DFT results

At the HSE06 ΔSCF level, a Si atom (bonded to 1 O at 1.65 Å, 1 N at 1.79 Å and 2 C at 1.80 to 1.92 Å; 1.8 Å from the defect's centre; 0.7 Å into the 4H-SiC from the interface) at a C dangling bond (backed by three Si) (charge -1; 0.7 Å into the 4H-SiC from the interface) in a stack of nitrided SiO2/4H-SiC(11-20) (remark: atoms' shifts narrowly missed their lab check; one small model of the interface; the frozen core made Si's shifts 12% too large in test molecules) shows a Si 2p XPS peak shift toward higher binding energy relative to the mean line inside defect-free 4H-SiC of -0.08 eV.

At the PBEsol ΔSCF on r2SCAN geometries level, the F_i-F_i associate in diamond cubic Si (charge 0, atom: Si with 2 F at 1.74 to 2.13 Å and 3 Si at 2.32 to 2.36 Å, 1.7 Å from the defect) (remark: such values missed their lab check; one k-point can split like atoms by about 0.3 eV; the frozen core may make Si's shifts 10 to 20% too large) shows an EB(Si 2p) − EB(Si 2p, perfect crystal) of 1.11 eV.